compound  symmetry  case  method  result
Mo3TaS5Te3  Pm  +2.4% uniaxial strain along [100], other dimensions held  PBE+D3(BJ)  density of electronic states g(E) within roughly 0.4 eV on either side of the Fermi level 0.303 states/eV per atom; strain energy 5.310 meV per atom; applied uniaxial stress (σ > 0 for tension) 3.690 GPa
BiSbTe3  -  isolated sheet, +1.6% biaxial strain in its plane  LDA  strain energy 3.624 meV per atom; avg. in-plane σ_2D (tension > 0) 1.181 N/m
La4O4SSe  P2/m  +1.2% biaxial strain in the (001) plane  PBEsol  a-axis lattice constant 7.068 Å; cell length b 4.078 Å; lattice constant c 6.911 Å; crystal density 6.091 g cm⁻³; average nearest-neighbor distance ⟨d_NN⟩ 2.527 Å; shortest Se nearest-neighbour distance 3.064 Å
MnZnTe2  P-4m2  +1.5% biaxial strain in the (001) plane  PBEsol  a-axis lattice constant 4.349 Å; lattice constant c 6.075 Å; crystal density 5.427 g cm⁻³; average nearest-neighbor distance ⟨d_NN⟩ 2.649 Å; shortest Te nearest-neighbour distance 2.645 Å; longest Te–neighbour distance in the first coordination sphere 2.660 Å